crystal & system & theory & remark & result \\
\hline
V_O–H complex with a single H in low-density a-InGaZnO$_{4}$ (density 5.24 g/cm³) & averaged over sites & HSE06 + transition-state theory with r²SCAN prefactors & a learned potential made the glass; not checked against measurements & log10 rate constant (s⁻¹) at 100 °C for transfer of H from metal to oxygen forming OH, lowest-barrier path, charge state +1 -3.0; log10 rate constant (s⁻¹) at 250 °C for transfer of H from metal to oxygen forming OH, lowest-barrier path, charge state +1 1.6 \\
oxygen interstitial (O_i) in a-In-Ga-Zn-O with In:Ga:Zn = 2:1:2 & averaged over sites & HSE06 (relaxed in HSE06) + transition-state theory with r²SCAN prefactors & a learned potential made the glass; not checked against measurements; it may sooner change its charge at most sites; a lower hop is often missed & log10 k$_{hop}$, O-O bond passing to a different O pair via the lowest barrier, k in s⁻¹, q = 0, 100 °C -5.9; log10 k$_{hop}$, O-O bond passing to a different O pair via the lowest barrier, k in s⁻¹, q = 0, 250 °C -0.5; log10 k$_{hop}$, O-O bond passing to a different O pair via the lowest barrier, k in s⁻¹, q = 0, 400 °C 2.6 \\
substitutional F on the O site in amorphous In-Ga-O (In:Ga = 2:1) & averaged over sites & HISS + transition-state theory with r²SCAN prefactors & a learned potential made the glass; not checked against measurements; a lower hop is often missed; one hop doesn't show how mobile it is & log10 of the lowest-barrier F jump rate, s⁻¹, charge state +1, T = 100 °C -6.4; log10 of the lowest-barrier F jump rate, s⁻¹, charge state +1, T = 250 °C -0.7; log10 of the lowest-barrier F jump rate, s⁻¹, charge state +1, T = 400 °C 2.4 \\
interstitial oxygen in amorphous gallium zinc oxide (Ga:Zn = 1:2) & averaged over sites & HISS + transition-state theory with r²SCAN prefactors & a learned potential made the glass; not checked against measurements; it may sooner change its charge at some sites; a lower hop is often missed & log10 of the excess O²⁻ hopping rate in s⁻¹ over the lowest barrier, charge state -2, at 100 °C 0.7; log10 of the excess O²⁻ hopping rate in s⁻¹ over the lowest barrier, charge state -2, at 250 °C 4.2; log10 of the excess O²⁻ hopping rate in s⁻¹ over the lowest barrier, charge state -2, at 400 °C 6.2 \\